Computed values

* trigonal intermetallic Co2AgAl (P3m1), (11-20) surface plane, 8.1-Å-thick slab: v2-sregTM D(E) averaged from about 0.2 eV below to about 0.2 eV above EF 0.670 states/eV per atom, spin polarization near the Fermi level -36.49 %, highest spin magnetic moment among all atomic sites 1.998 μ_B
* Co2Se3, (0001) film, about 10 Å thick: PBEsol+SOC (remark: doubtful: the cells may differ in a second way, such as a distortion that only some of them made, so their differences needn't come from the stated change) D(E) averaged from about 0.2 eV below to about 0.2 eV above EF 0.730 states/eV per atom
* SrAuZn3 (I4mm), (100) surface, 6.4 Å film: HISS (remark: doubtful) D(E) averaged from about 0.2 eV below to about 0.2 eV above EF 0.418 states/eV per atom
* tetragonal intermetallic Ti3Ru2Pt (P4/mmm), (101) surface plane, 11.7-Å-thick slab: DFT-LDA D(E) averaged from about 0.2 eV below to about 0.2 eV above EF 0.841 states/eV per atom
* tetragonal VRu3Ge2 (vanadium ruthenium germanide) (P4/mmm), (101) surface plane, 11.3-Å-thick slab: DFT (r2SCAN) D(E) averaged from about 0.2 eV below to about 0.2 eV above EF 0.543 states/eV per atom, highest spin magnetic moment among all atomic sites 0.000 μ_B
* orthorhombic ZrNb2C2 (zirconium niobium carbide) (Immm), (100) surface plane, 6.4-Å-thick slab: r²SCAN+SOC D(E) averaged from about 0.2 eV below to about 0.2 eV above EF 0.388 states/eV per atom
* orthorhombic intermetallic Ta11Nb (Cmmm), (010) surface plane, 20.9-Å-thick slab: DFT (r2SCAN) D(E) averaged from about 0.2 eV below to about 0.2 eV above EF 1.238 states/eV per atom
* orthorhombic intermetallic YIrSn (Pnma), (001) surface plane, 15.9-Å-thick slab: DFT-LDA D(E) averaged from about 0.2 eV below to about 0.2 eV above EF 0.609 states/eV per atom
* intermetallic Pd2AuBi, (110)-oriented film, thickness: approx. 9 Å: DFT (r2SCAN) (remark: doubtful) D(E) averaged from about 0.2 eV below to about 0.2 eV above EF 0.428 states/eV per atom
* tetragonal intermetallic Pd2AuCu3 (P4/mmm), (110) surface plane, 6.4-Å-thick slab: DFT (r2SCAN) D(E) averaged from about 0.2 eV below to about 0.2 eV above EF 0.325 states/eV per atom
* trigonal SrLaPd2As2 (strontium lanthanum palladium arsenide) (P-3m1), (11-20) surface plane, 8.6-Å-thick slab: DFT (r2SCAN) D(E) averaged from about 0.2 eV below to about 0.2 eV above EF 0.748 states/eV per atom
* trigonal intermetallic IrRhCoCu (P3m1), (11-20) surface plane, 6.6-Å-thick slab: optB88-vdW D(E) averaged from about 0.2 eV below to about 0.2 eV above EF 1.275 states/eV per atom, spin polarization near the Fermi level -18.48 %, highest spin magnetic moment among all atomic sites 1.830 μ_B
* monoclinic intermetallic Ir7Rh3 (C2/m), (010) surface plane, 7.6-Å-thick slab: r²SCAN+SOC D(E) averaged from about 0.2 eV below to about 0.2 eV above EF 1.422 states/eV per atom
* Hf3ZrRh2 (P4/mmm), (110) surface, 6.9 Å film: BEEF-vdW D(E) averaged from about 0.2 eV below to about 0.2 eV above EF 0.903 states/eV per atom
* orthorhombic Co2N (cobalt nitride) (Pnnm), (100) surface plane, 6.3-Å-thick slab: DFT (PBEsol) (remark: doubtful: the average over energy may be far from the value at the Fermi level itself, and can even change the other way) D(E) averaged from about 0.2 eV below to about 0.2 eV above EF 1.207 states/eV per atom
* intermetallic TaPd6Cu5, (010)-oriented film, ~12 Å thick ({110} of the parent tetragonal lattice), outermost Cu replaced by Au: hybrid DFT (HSE06) D(E) averaged from about 0.2 eV below to about 0.2 eV above EF 0.231 states/eV per atom
* orthorhombic Ti3MoC3 (titanium molybdenum carbide) (Cmcm), (001) surface plane, 10.7-Å-thick slab: DFT (PBEsol) D(E) averaged from about 0.2 eV below to about 0.2 eV above EF 0.352 states/eV per atom
* orthorhombic intermetallic Ru3Ga2Al (Cmmm): OFR2 D(E) averaged from about 0.2 eV below to about 0.2 eV above EF 0.851 states/eV per atom
* La5FeAg2 (Pbam), (010) surface, 12.2 Å film: MS-PBEl D(E) averaged from about 0.2 eV below to about 0.2 eV above EF 0.910 states/eV per atom
* orthorhombic intermetallic Ta3Mo (Immm), (010) surface plane, 9.2-Å-thick slab: DFT (r2SCAN) D(E) averaged from about 0.2 eV below to about 0.2 eV above EF 0.997 states/eV per atom
* orthorhombic intermetallic Mn2Co3Al (Cmmm): hybrid DFT (HSE06) D(E) averaged from about 0.2 eV below to about 0.2 eV above EF 0.508 states/eV per atom, spin polarization near the Fermi level -41.42 %, highest spin magnetic moment among all atomic sites 3.453 μ_B
* NiCu (R-3m), (10-11) surface, 6.4 Å film: hybrid DFT (HSE06) D(E) averaged from about 0.2 eV below to about 0.2 eV above EF 0.259 states/eV per atom, spin polarization near the Fermi level -3.67 %, highest spin magnetic moment among all atomic sites 0.993 μ_B
* cubic intermetallic HfIr2Zn (Fm-3m), (110) surface plane, 11.0-Å-thick slab: hybrid DFT (HSE06) (remark: doubtful) D(E) averaged from about 0.2 eV below to about 0.2 eV above EF 0.419 states/eV per atom
* tetragonal intermetallic MgInAl (P4/nmm), (100) surface plane, 9.3-Å-thick slab: HSE12s (remark: doubtful) D(E) averaged from about 0.2 eV below to about 0.2 eV above EF 0.369 states/eV per atom